gas-phase reaction Al(NMe2)3 + NH3 → Al(NH2)(NMe2)2 + HNMe2 / transition-state theory on r²SCAN-D4//PBE0-D3(BJ) (remark: not checked against measurements; the saddle lies below the separated products; the reactants first form a complex; the barrier from the reactants' complex may be much higher) / log10 of the pseudo-first-order rate coefficient (s⁻¹) at 200 °C under 100 Pa of the co-reactant: 6.9 / log10 of the pseudo-first-order rate coefficient (s⁻¹) at 300 °C under 100 Pa of the co-reactant: 6.2 / log10 of the pseudo-first-order rate coefficient (s⁻¹) at 400 °C under 100 Pa of the co-reactant: 5.7
the gas-phase reaction CoCp(chd) + H2 → CoH(chd) + CpH, chd: 1,3-cyclohexadiene / transition-state theory on CCSD(T)//PBE0-D3(BJ) (remark: not checked against measurements; the saddle lies below the separated products; a large T1 diagnostic; the products need a change of spin; oxidative addition wasn't searched) / log10 of the pseudo-first-order rate coefficient (s⁻¹) at 200 °C under 100 Pa of the co-reactant: -19.0 / log10 of the pseudo-first-order rate coefficient (s⁻¹) at 300 °C under 100 Pa of the co-reactant: -15.0 / log10 of the pseudo-first-order rate coefficient (s⁻¹) at 400 °C under 100 Pa of the co-reactant: -12.3
gas-phase reaction POCl3 + HF → POFCl2 + HCl / transition-state theory on ωB97M(2)//PBE0-D3(BJ) (remark: not checked against measurements; the barrier from the reactants' complex may be much higher) / log10 of the pseudo-first-order rate coefficient (s⁻¹) at 200 °C under 100 Pa of the co-reactant: -19.3 / log10 of the pseudo-first-order rate coefficient (s⁻¹) at 300 °C under 100 Pa of the co-reactant: -15.3 / log10 of the pseudo-first-order rate coefficient (s⁻¹) at 400 °C under 100 Pa of the co-reactant: -12.6
gas-phase reaction WF4 + H2 → WHF3 + HF / transition-state theory on r²SCAN-D4//PBE0-D3(BJ) (remark: not checked against measurements; the saddle lies below the separated products; the products need a change of spin; oxidative addition wasn't searched) / log10 of the pseudo-first-order rate coefficient (s⁻¹) at 200 °C under 100 Pa of the co-reactant: -8.9 / log10 of the pseudo-first-order rate coefficient (s⁻¹) at 300 °C under 100 Pa of the co-reactant: -6.6 / log10 of the pseudo-first-order rate coefficient (s⁻¹) at 400 °C under 100 Pa of the co-reactant: -5.0